First-principles data

SrPt2Al2 in P4/nmm; r2SCAN+rVV10; width of the photon-energy range with indefinite permittivity: 0.00 eV; chroma C*: 8; L* colour parameter: 85; a* (CIE 1976 L*a*b*): -2; b* component in CIE L*a*b* color space: 8; lowest plasma energy Ep over electric-field directions: 3.57 eV
KCeNi2As2 in P-3m1; DFT-PBE; enthalpy of formation: -0.69 eV atom⁻¹
orthorhombic HCN in Imm2; r2SCAN+D3; enthalpy of formation: 0.31 eV atom⁻¹
cubic Al3Zn in Pm-3m, wavelength: 200, thickness: 10; r2SCAN, from the optical spectrum; plasma frequency of the Drude term: 11.86 eV
tetragonal SnZr7 in P4/mmm; phonons alone in r2SCAN, at 300 K; electronic mean free path ℓ at T = 300 K calculated with r²SCAN: 2.1 nm
NaAu(SH)2 in P-1; r2SCAN+rVV10; enthalpy of formation: -0.44 eV atom⁻¹
rhombohedral Bi2TeI in R-3m; rev-vdW-DF2; enthalpy of formation: -0.24 eV atom⁻¹
Nb2In7C in R-3m; DFT-PBEsol; crystal density: 7.72 g/cm3; total density of states (TDOS) at EF: 0.35 per eV per atom
LiCd2AsI2 in I-4m2; r2SCAN+rVV10; V/N: 32.7 Å3/atom
SrCaSi2P4 in I-4; DFT (r2SCAN); computed smallest direct gap: 1.72 eV
orthorhombic SnAuNa in Pnma; DFT (r2SCAN); enthalpy of formation: -0.39 eV atom⁻¹
tetragonal Hg4BrF in I4mm; r2SCAN+rVV10; V/N: 32.1 Å3/atom